Simulation summary

compound & space group & system & functional & remark & result \\
\hline
Pt$_2$AgAu$_5$ & I4/mmm & - & HSE12 & - & electronic density of states near the Fermi level (within about 0.4 eV) 0.253 states/eV per atom; maximum zone-centre phonon frequency ω$_{max}$ of the modelled cell 169.1 1/cm; mixing energy relative to PtAg$_3$ and PtAu$_3$ in the Pm$\bar{3}$m structure -18.51 meV per atom \\
MnCu & P4/mmm & - & optB88-vdW & - & electronic density of states near the Fermi level (within about 0.4 eV) 0.781 states/eV per atom; max. atomic spin moment m$_s$ 3.299 μ_B \\
InMnSn & P4/nmm & - & HSE06 & - & electronic density of states near the Fermi level (within about 0.4 eV) 0.282 states/eV per atom; spin polarization P close to the Fermi level -9.71 %; max. atomic spin moment m$_s$ 4.342 μ_B \\
CaPdAu$_4$ & Amm2 & - & BEEF-vdW & - & electronic density of states near the Fermi level (within about 0.4 eV) 0.303 states/eV per atom \\
Hf$_3$TiTa$_4$Ge$_4$ & I4mm & - & LDA & - & electronic density of states near the Fermi level (within about 0.4 eV) 0.454 states/eV per atom \\
Mo2B & P-31m & - & HISS & - & electronic density of states near the Fermi level (within about 0.4 eV) 0.386 states/eV per atom; maximum zone-centre phonon frequency ω$_{max}$ of the modelled cell 730.2 1/cm \\
La$_6$Sb$_3$Se$_2$S & C2/m & -3% uniaxial strain along [010] & PBEsol & - & electronic density of states near the Fermi level (within about 0.4 eV) 0.443 states/eV per atom; ΔE vs. the undeformed cell 15.67 meV per atom; stress along the uniaxial loading direction (positive for tension) -5.884 GPa \\
Ca8AgPd3 & P422 & - & PBEsol & - & electronic density of states near the Fermi level (within about 0.4 eV) 0.673 states/eV per atom \\
Pt$_3$Ag & Cmmm & - & r2SCAN+D3(BJ)-ATM & - & electronic density of states near the Fermi level (within about 0.4 eV) 0.814 states/eV per atom \\
YNiAl$_2$ & P4/mmm & - & PBEsol & - & electronic density of states near the Fermi level (within about 0.4 eV) 0.650 states/eV per atom; maximum zone-centre phonon frequency ω$_{max}$ of the modelled cell 363.2 1/cm \\
In$_2$SnPb & F222 & - & WC & - & electronic density of states near the Fermi level (within about 0.4 eV) 0.494 states/eV per atom \\
TaAu & Cmmm & - & HSEsol & - & electronic density of states near the Fermi level (within about 0.4 eV) 0.531 states/eV per atom \\
V$_3$Mn$_6$Zn$_2$Cd & Cmmm & - & PBEsol & doubtful & electronic density of states near the Fermi level (within about 0.4 eV) 0.625 states/eV per atom; spin polarization P close to the Fermi level -39.53 %; VRH shear modulus G 83.28 GPa; Hill-averaged Young's modulus 212.2 GPa; maximum zone-centre phonon frequency ω$_{max}$ of the modelled cell 300.3 1/cm; max. atomic spin moment m$_s$ 1.975 μ_B \\
Hf6Nb2CrIn3 & Cmmm & - & r2SCAN+rVV10 & - & electronic density of states near the Fermi level (within about 0.4 eV) 0.793 states/eV per atom; mixing energy relative to Hf$_2$CrIn and Hf$_2$NbIn in the P4/mmm structure 15.64 meV per atom \\
NbMo3 & P4/mmm & - & LAK & - & electronic density of states near the Fermi level (within about 0.4 eV) 0.487 states/eV per atom \\
Au9CdIn2 & P-3m1 & - & HSE06 & - & electronic density of states near the Fermi level (within about 0.4 eV) 0.254 states/eV per atom \\
CoRh$_3$Fe$_2$Ga$_2$ & Fmmm & - & PBEsol & - & electronic density of states near the Fermi level (within about 0.4 eV) 0.771 states/eV per atom; spin polarization P close to the Fermi level -53.36 %; VRH shear modulus G 84.90 GPa; Hill-averaged Young's modulus 225.0 GPa; maximum zone-centre phonon frequency ω$_{max}$ of the modelled cell 287.4 1/cm; max. atomic spin moment m$_s$ 3.022 μ_B \\
CuAgP & F$\bar{4}$3m & - & PBEsol & - & electronic density of states near the Fermi level (within about 0.4 eV) 0.412 states/eV per atom; maximum zone-centre phonon frequency ω$_{max}$ of the modelled cell 296.5 1/cm; mixing energy relative to Cu$_2$P and Ag$_2$P in the Fm$\bar{3}$m structure 87.02 meV per atom \\
Sr$_2$Zn$_4$AlGaGe$_2$ & Amm2 & - & PBEsol+D3(BJ) & - & electronic density of states near the Fermi level (within about 0.4 eV) 0.229 states/eV per atom \\
Ta$_3$Se & Pm$\bar{3}$n & - & PBEsol & - & electronic density of states near the Fermi level (within about 0.4 eV) 0.513 states/eV per atom \\
Cd2Sn4Se5Te & P3m1 & - & r2SCAN & - & electronic density of states near the Fermi level (within about 0.4 eV) 0.072 states/eV per atom \\
SrCa$_3$Pt$_4$Ga$_2$ & C2 & - & r2SCAN+SOC & - & electronic density of states near the Fermi level (within about 0.4 eV) 0.399 states/eV per atom; mixing energy relative to Ca$_2$Pt$_2$Ga and Sr$_2$Pt$_2$Ga in the Immm structure 8.731 meV per atom \\
Ti$_3$NbPd$_2$ & P4/mmm & - & GAM & - & electronic density of states near the Fermi level (within about 0.4 eV) 1.433 states/eV per atom \\
Cr$_3$PtN & Pm$\bar{3}$m & - & BEEF-vdW & - & electronic density of states near the Fermi level (within about 0.4 eV) 1.339 states/eV per atom; maximum zone-centre phonon frequency ω$_{max}$ of the modelled cell 646.7 1/cm \\